When a neutral Ga-on-Si antisite defect in cubic GaCoRuSi (F-43m, No. 216) (32-atom cell) is calculated with BLYP, the electronic density of states near the Fermi level (within about 0.4 eV) is 0.406 states/eV per atom.
We ran rev-vdW-DF2 on a substitutional F impurity at the O site in corundum-type dititanium trioxide (16.7% F) and found that its electronic density of states near the Fermi level (within about 0.4 eV) is 0.425 states/eV per atom.
When a neutral vacant Zr site (site 3 of 3) in trigonal ordered Hf1.5Zr1.5CN2 (P3m1, No. 156) (36-atom cell) is calculated with HSE06, the electronic density of states near the Fermi level (within about 0.4 eV) is 0.195 states/eV per atom.
When rhombohedral PtV3Hf2 (R-3m, No. 166) is calculated with GGA-PBEsol, the electronic density of states near the Fermi level (within about 0.4 eV) is 0.870 states/eV per atom.
When a neutral Te interstitial in InGeGaTe3 (P3m1) (24-atom cell) is calculated with BLYP, the electronic density of states near the Fermi level (within about 0.4 eV) is 0.359 states/eV per atom.
We ran HSE06 on a substitutional Li impurity at the Ti site in NiAs-type titanium monosulphide (1 in 18) and found that its electronic density of states near the Fermi level (within about 0.4 eV) is 0.475 states/eV per atom.
We ran LDA on Ga5N2P2Sb (Cm) and found that its electronic density of states near the Fermi level (within about 0.4 eV) is 0.168 states/eV per atom.
When Ni substituting for Fe in Ta4FeP (P4/mcc) (1 in 4) is calculated with MS-PBEl, the electronic density of states near the Fermi level (within about 0.4 eV) is 0.751 states/eV per atom.
When a substitutional Sb impurity at the Ge site in orthorhombic GaZn2LaGe (Cmme, No. 67) (1 in 6) is calculated with r²SCAN, the electronic density of states near the Fermi level (within about 0.4 eV) is 0.266 states/eV per atom.
When a substitutional Pd impurity at the Ir site (site 3 of 4) in tetragonal Ir9ZrHf2 (P4/mmm, No. 123) (11.1% Pd) is calculated with LDA, the electronic density of states near the Fermi level (within about 0.4 eV) is 0.717 states/eV per atom.
When WPd2 (Immm) is calculated with GGA-PBEsol, the electronic density of states near the Fermi level (within about 0.4 eV) is 0.544 states/eV per atom.
We ran rMS-RPBEl on a substitutional Rh impurity at the Co site (site 5 of 5) in trigonal Ag2Ni3Co5 (P3m1, No. 156) (20% Rh) and found that its electronic density of states near the Fermi level (within about 0.4 eV) is 0.867 states/eV per atom, its spin polarization ratio near the Fermi energy is -55.34 %, its total spin moment ms of the cell is 10.02 μB and its largest atomic spin magnetic moment is 1.980 μB.
When Ni substituting for W in HfWSi (Pnma) (1 in 8) is calculated with LDA, the electronic density of states near the Fermi level (within about 0.4 eV) is 0.438 states/eV per atom.
When tetragonal Ni14FeMn (P4/mmm, No. 123) is calculated with r²SCAN, the electronic density of states near the Fermi level (within about 0.4 eV) is 0.933 states/eV per atom, the spin polarization ratio near the Fermi energy is -68.23 % and the largest atomic spin magnetic moment is 3.596 μB.
We ran HSEsol on triclinic MoWTi2C3 (P1, No. 1) and found that its electronic density of states near the Fermi level (within about 0.4 eV) is 0.283 states/eV per atom.
When orthorhombic Cu10ZrSr (Pmmm, No. 47) is calculated with r²SCAN, the electronic density of states near the Fermi level (within about 0.4 eV) is 0.521 states/eV per atom.
When a neutral vacant Au site (site 1 of 4) in monoclinic Au8Pd3 (C2/m, No. 12) (33-atom cell) is calculated with r²SCAN, the electronic density of states near the Fermi level (within about 0.4 eV) is 0.303 states/eV per atom.
We ran HSE06 on orthorhombic W2V2CN3 (Fmm2, No. 42) and found that its electronic density of states near the Fermi level (within about 0.4 eV) is 0.212 states/eV per atom.
We ran GGA-PBEsol on a neutral vacant Fe site in tetragonal Fe2LuSi2 (I4/mmm, No. 139) (25-atom cell) and found that its electronic density of states near the Fermi level (within about 0.4 eV) is 0.859 states/eV per atom, its spin polarization ratio near the Fermi energy is -21.30 %, its total spin moment ms of the cell is 3.295 μB and its largest atomic spin magnetic moment is 0.516 μB.
When a substitutional Ta impurity at the Zr site in tetragonal Ni2ZrSi2 (I4/mmm, No. 139) (1 in 5) is calculated with r²SCAN, the electronic density of states near the Fermi level (within about 0.4 eV) is 0.570 states/eV per atom.
We ran GGA-PBEsol on a substitutional In impurity at the Cu site in tetragonal AlCuPt2 (P4/mmm, No. 123) (8.33% In) and found that its electronic density of states near the Fermi level (within about 0.4 eV) is 0.211 states/eV per atom.
We ran GGA-PBEsol on SrLa3Pd4As4 (C2/m) and found that its electronic density of states near the Fermi level (within about 0.4 eV) is 0.276 states/eV per atom, its Hill shear modulus is 39.28 GPa, its Young's modulus (Voigt–Reuss–Hill average) is 103.5 GPa, its highest zone-center phonon frequency of the computed cell is 228.6 1/cm, its mixing energy relative to LaPdAs and SrPdAs in the P63/mmc structure is -11.98 meV atom⁻¹ and its Poisson's ratio (Hill) is 0.317.
We ran r²SCAN+rVV10 on cubic Co6Zr2B (Fm-3m, No. 225) and found that its electronic density of states near the Fermi level (within about 0.4 eV) is 0.392 states/eV per atom, its spin polarization ratio near the Fermi energy is -54.22 % and its largest atomic spin magnetic moment is 0.724 μB.
We ran LDA on tetragonal V8O (P4_2/mnm, No. 136) and found that its electronic density of states near the Fermi level (within about 0.4 eV) is 0.927 states/eV per atom.